Simulation summary

LaOs$_{2}$Zn$_{2}$C in P4/mmm was studied in DFT (PBEsol), where its volume equals 15.6 Å³ per atom.
Within DFT (PBEsol), NaSrSb in P6$_{3}$/mmc is found to have a bulk modulus B$_{0}$ of 30 GPa.
CaAlBr$_{6}$ in Fm$\bar{3}$m was studied in DFT-LDA, where its volume equals 35.4 Å³ per atom.
tetraarsenic triselenide in R$\bar{3}$m was studied in r2SCAN+D3(BJ), where its cell length a equals 3.747 Å, its unit-cell edge length c equals 39.45 Å, its density equals 5.574 g/cm^3 and its mean nearest-neighbour (NN) spacing equals 2.610 Å.
Within rev-vdW-DF2, 4H-gallium selenide (+2.4% uniaxial strain along [1-100]) is found to have an E(ε) − E(0) of 3.420 meV atom⁻¹ and an applied uniaxial stress (σ > 0 for tension) of 1.911 GPa.
Within r2SCAN+D3(BJ)-ATM, Ba2Li6In in P-3m1 (+1.5% uniaxial strain along [0001]) is found to have a volume of 28.7 Å³ per atom.
chalcopyrite CdSiAs2 in I-42d was studied in AM05, where its theoretical bandgap energy equals 0.62 eV. Experiment gives it a band gap of 1.55 eV (chalcopyrite, 298 K, direct).
Within DD-RSH-CAM, TiS$_{2}$O$_{6}$ in P$\bar{3}$m1 (on the lattice of ZrS2O6) is found to have a photon energy at which the absorption coefficient reaches 10 μm⁻¹ of 4.468 eV, a reflectivity at 589 nm of 10.97 %, a refractive index at 589 nm of 1.991, an absorption index k at 589 nm of 0.000, a refractive index at 193 nm of 1.962 and an absorption index k at 193 nm of 2.385.
AuS$_{2}$Cl in C222$_{1}$ was studied in DD-r2SCANH, where its theoretical bandgap energy equals 1.89 eV.
Ca$_{3}$Ga in P4/mmm was studied in DFT (PBEsol), where its volume equals 31.7 Å³ per atom.
Within r2SCAN+rVV10, Co$_{2}$Ga$_{2}$Se$_{5}$ in P$\bar{3}$m1 (at 1.5 GPa) is found to have a volume of 19.9 Å³ per atom.
LaPdPb$_{2}$ in Cmcm was studied in HSE06 hybrid DFT (remark: without LO-TO splitting), where its highest optical phonon frequency at Γ equals 181 cm^-1.
Zr6C in P-31m was studied in DFT-LDA, where its DOS within ~0.2 eV of E$_{F}$ equals 0.988 states/eV per atom.
W$_{6}$Cu$_{7}$ in R$\bar{3}$m was studied in DFT (PBEsol), where its volume equals 13.1 Å³ per atom.
NbMo in Cmmm was studied in r2SCAN meta-GGA, where its cell length a equals 3.218 Å, its lattice constant b equals 4.604 Å, its unit-cell edge length c equals 4.500 Å, its density equals 9.408 g/cm^3 and its mean nearest-neighbour (NN) spacing equals 2.766 Å.
Within rev-vdW-DF2, HfVTi$_{3}$S$_{10}$ in P3m1 is found to have a total magnetic moment per atom of 0.07 Bohr magnetons per atom.
Ag$_{3}$BiO$_{4}$ in P1 was studied in DFT (PBEsol) (remark: doubtful), where its formation enthalpy equals -0.34 eV per atom.
Within GFN1-xTB (tight binding), Pb4SSeTe2 in P4/mmm is found to have a volume of 27.6 Å³ per atom.
Ca2AlNbO6 in Fm-3m was studied in DFT (PBEsol), where its static dielectric constant κ equals 258.3. Measurements on CaAl0.5Nb0.5O3 (alloy, perovskite) find a static permittivity of 23.
Ag2CuPO4 in P1 (+1.6% uniaxial strain along [001]) was studied in HSE06 hybrid DFT, where its cell length a equals 4.961 Å, its lattice constant b equals 4.900 Å, its unit-cell edge length c equals 5.563 Å, its density equals 5.786 g/cm^3, its mean nearest-neighbour (NN) spacing equals 1.778 Å and its minimum first-shell coordination distance d$_{min}$ of Ag equals 2.320 Å.
Within DFT (PBEsol), PtNi$_{2}$Si$_{4}$ in R$\bar{3}$m (remark: without LO-TO splitting) is found to have a highest optical phonon frequency at Γ of 382 cm^-1.
Within rev-vdW-DF2, monoclinic HfS$_{3}$SeTa in #8 is found to have a DOS within ~0.2 eV of E$_{F}$ of 0.348 states/eV per atom.
Within DFT-LDA, CoCu$_{6}$Al$_{7}$ in P2/m (+1.5% biaxial strain in the (001) plane) (remark: doubtful: the k-mesh, or the interpolation on it, may be too coarse) is found to have a DOS within ~0.4 eV of E$_{F}$ of 0.275 states/eV per atom.
HfTi$_{2}$Ga$_{4}$ in Immm (at 8 GPa) was studied in HISS, where its volume equals 15.4 Å³ per atom.